[r²SCAN+rVV10] amorphous Si3N4 with 4.3 NH2 and 4.3 NH per 100 Å² of surface, reaction N-H* + PH2(tBu) → N-PH2* + isobutane (PH2(tBu) = (tert-butyl)phosphine), 1.16 nm² cell (remark: one patch of a glass that a learned potential made; the slab has a lower form): d_TS(H–C) of the bond formed in the reaction = 1.77 Å, d_TS(P–N) of the bond formed in the reaction = 1.85 Å, d_TS(N–H) of the bond cleaved in the reaction = 1.09 Å, d_TS(P–C) of the bond cleaved in the reaction = 2.56 Å, lower bound on the imaginary frequency of the transition state = 413 cm-1
[r²SCAN+rVV10] amorphous Al2O3 with 7.2 OH per 100 Å² of surface, reaction C6H6O3P* + H* → C6H6 + HO3P* at a full inhibitor layer of phenylphosphonic acid (bound by PhPO3H2 + OH* → PC6H6O3* + H2O; 3.6 per nm²), 1.11 nm² cell (remark: one patch of a glass that a learned potential made; the slab has a lower form): d_TS(H–C) of the bond formed in the reaction = 1.39 Å, d_TS(P–C) of the bond cleaved in the reaction = 2.08 Å, d_TS(O–H) of the bond cleaved in the reaction = 1.23 Å, lower bound on the imaginary frequency of the transition state = 1402 cm-1, zero-point correction to the energy barrier (ΔZPE‡) = -0.16 eV
[r²SCAN+rVV10] α-cristobalite SiO2(101) surface with a single-silanol density of 4.9 nm⁻², reaction O-H* + RuCp2 → O-Ru(C5H5)* + CpH (first ligand exchange), 1.63 nm² cell: transition-state interatomic distance of the H–C bond made in the reaction = 1.13 Å, transition-state interatomic distance of the Ru–O bond made in the reaction = 3.00 Å, d(O–H) at the TS (bond cleaved) = 1.89 Å, TS bond length r(Ru–C), shortest of 5 bonds broken in the reaction = 2.18 Å, TS bond length r(Ru–C), longest of 5 bonds broken in the reaction = 2.43 Å, lower bound on the imaginary frequency of the transition state = 188 cm-1
[r²SCAN+rVV10] Si(100)-(2×1), with one H on each dimer atom, reaction Si-H* + MoCp2H2 → Si-MoH2(C5H5)* + CpH (MoCp2H2 = bis(cyclopentadienyl)dihydridomolybdenum), 1.18 nm² cell: d_TS(H–C) of the bond formed in the reaction = 1.59 Å, d_TS(Mo–Si) of the bond formed in the reaction = 2.60 Å, d_TS(Si–H) of the bond cleaved in the reaction = 2.31 Å, smallest of the 5 scissile molybdenum–carbon bond distances at the transition state = 2.18 Å, longest molybdenum–carbon distance in the transition state among the 5 such bonds broken in the reaction = 2.99 Å, lower bound on the imaginary frequency of the transition state = 805 cm-1
[r²SCAN+rVV10] bare Ru(0001), reaction C4H10N* + H2O → BuNH2 + OH* at a full inhibitor layer of butylamine (bound by BuNH2 → C4H10N* + ½ H2; 2.5 per nm²), 1.57 nm² cell: d_TS(H–C) of the bond formed in the reaction = 1.50 Å, d_TS(O–H) of the bond cleaved in the reaction = 1.15 Å, d_TS(C–Ru) of the bond cleaved in the reaction = 2.40 Å, d_TS(N–Ru) of the bond cleaved in the reaction = 2.21 Å, lower bound on the imaginary frequency of the transition state = 943 cm-1, zero-point correction to the TS energy referenced to the separated reactants = -0.03 eV
[r²SCAN+rVV10] amorphous HfO2 with 6.7 OH per 100 Å² of surface, reaction O-H* + GaMe3 → O-GaMe2* + CH4 (GaMe3 = trimethylgallium), 1.19 nm² cell (remark: one patch of a glass that a learned potential made): d_TS(H–C) of the bond formed in the reaction = 1.38 Å, d_TS(Ga–O) of the bond formed in the reaction = 1.93 Å, d_TS(O–H) of the bond cleaved in the reaction = 1.25 Å, d_TS(Ga–C) of the bond cleaved in the reaction = 2.21 Å, lower bound on the imaginary frequency of the transition state = 1040 cm-1, zero-point correction to the TS energy referenced to the separated reactants = -0.02 eV